[PBEsol] SiO2 (No. 180), +2.4% biaxial strain in the (10-10) plane: c lattice constant = 5.722 Å, ρ_calc = 2.321 g/cm^3, avg. NN distance rNN = 1.633 Å, shortest center-to-vertex distance in the Si coordination polyhedron = 1.631 Å, maximum distance from Si to its first-shell neighbors = 1.641 Å, (10-10) out-of-plane strain = -2.546 %; vs measured: unstrained SiO2 (β-quartz, P6222): a = 5.01, c = 5.446 Å, density = 2.53 g/cm³
[GW (G0W0 from PBE)] BN (Fmm2), -1.5% biaxial strain in the (010) plane: calculated bandgap = 5.04 eV; vs measured: unstrained BN (adamantine): band gap = 6.5 eV (300 K)
[PBEsol] LuScSi2O7 (No. 5), +0.8% biaxial strain in the (010) plane: lattice parameter a = 6.648 Å, unit-cell parameter b = 8.543 Å, c lattice constant = 4.740 Å, ρ_calc = 4.897 g/cm^3, avg. NN distance rNN = 1.729 Å, shortest center-to-vertex distance in the Si coordination polyhedron = 1.637 Å
[optB88-vdW] Ta2O5 (No. 25): hole effective mass mh* harmonically averaged over directions = 1.804 m_e